crystal	system	functional	remark	classical barrier for electron capture at charge state +1 (configuration-coordinate diagram) [eV]
m-HfO₂	point defect Taᵢ, total magnetic moment 0 μB for q = +1 and 1 μB for q = 0	DD-r2SCAN	a lower electronic state was found; the carrier changes its orbital on the way; from an extrapolated curve; such barriers missed their lab check, and real ones can be far lower	0.00